Ga-Zn-O in the amorphous phase (Ga:Zn at. ratio 2:1), O atom (bonded to 1 Ga and 2 Zn at 1.82 to 1.97 Å), defect-free quenched configuration #1 by r2SCAN (remark: such values missed their lab check; a learned potential made the glass; the sign means little, as η is near 1) → C_Q (e²qQ/h) of ¹⁷O -3.61 MHz, electric-field-gradient (EFG) asymmetry η 0.90
w-AlN:Sc with Sc at 41.7% of cation sites, (0001) epitaxial film, +1% biaxial strain, alloy modeled by one Al28Sc20N48 SQS by LDA (remark: the same calculation in r2SCAN+rVV10 missed its lab check) → ε_∞,⊥ 5.63, high-frequency relative permittivity ε_∞ along c 6.04